Computed values

With ωB97M-V/SMD//B3LYP-D4 with no outer waters and a literature proton hydration energy, we obtain for the aqueous half-reaction [Cu(C2H3O2)(H2O)5]⁺ + e⁻ ⇌ [Cu(C2H3O2)(H2O)] + 4 H2O (ligand, in any protonation state: acetate) (remark: this method missed its lab check; the method's mean absolute error on like measurements is 0.49 V) a standard reduction potential vs SHE of 0.59 V.
Calculations on the aqueous half-reaction [VOF3(OH)(H2O)]⁻ + H⁺ + e⁻ ⇌ [VOF3(H2O)]⁻ + H2O with r2SCAN-D4/SMD//B3LYP-D4 with 12 explicit outer waters (remark: the method's mean absolute error on like measurements is 0.30 V) yield a standard reduction potential vs SHE of 0.63 V.
Calculations on the aqueous half-reaction [Co(HO2)(H2O2)(O2)(H2O)3] + e⁻ ⇌ [Co(HO2)3(H2O)3]⁻ (ligand, in any protonation state: peroxide) with LC-ωPBE-D3(BJ)/SMD//B3LYP-D4 with no outer waters and a literature proton hydration energy (remark: the same calculation in ωB97M-V/SMD missed its lab check; the method's mean absolute error on like measurements is 0.44 V; a ligand is largely a radical, so the oxidation state is only formal) yield a standard reduction potential vs SHE of 0.01 V.
With ωB97M-V/SMD//B3LYP-D4 with 12 explicit outer waters, we obtain for the aqueous half-reaction [MoF2(OH)2(H2O)2] + H⁺ + e⁻ ⇌ [MoF2(OH)(H2O)3] (remark: the method's mean absolute error on like measurements is 0.19 V) a standard reduction potential vs SHE of 0.04 V.
Calculations on the aqueous half-reaction [Sn(OH)2(H2O)4]²⁺ + 2 H⁺ + 2 e⁻ ⇌ [Sn(H2O)5]²⁺ + H2O with LC-ωPBE-D3(BJ)/SMD//B3LYP-D4 with no outer waters (remark: the same calculation in ωB97M-V/SMD missed its lab check; the method's mean absolute error on like measurements is 0.44 V) yield a standard reduction potential vs SHE of 0.39 V.
With PBE0-D3(BJ)/SMD//B3LYP-D4 with 12 explicit outer waters, we obtain for the aqueous half-reaction [CuF(H2O)5]⁺ + e⁻ ⇌ [CuF(H2O)3] + 2 H2O (remark: the method's mean absolute error on like measurements is 0.19 V) a standard reduction potential vs SHE of 0.20 V.
With PBE0-D3(BJ)/SMD//B3LYP-D4 with 12 explicit outer waters, we obtain for the aqueous half-reaction [Ni(OH)(H2O)5]²⁺ + e⁻ ⇌ [Ni(OH)(H2O)5]⁺ (remark: the method's mean absolute error on like measurements is 0.19 V; a ligand is largely a radical, so the oxidation state is only formal) a standard reduction potential vs SHE of 2.25 V.
With PBE0-D3(BJ)/SMD//B3LYP-D4 with no outer waters and a literature proton hydration energy, we obtain for the aqueous half-reaction [Ce(C2O4)(H2O)6]²⁺ + e⁻ ⇌ [Ce(C2O4)(H2O)6]⁺ (ligand, in any protonation state: oxalate) (remark: the same calculation in ωB97M-V/SMD missed its lab check; the method's mean absolute error on like measurements is 0.38 V) a standard reduction potential vs SHE of 1.97 V.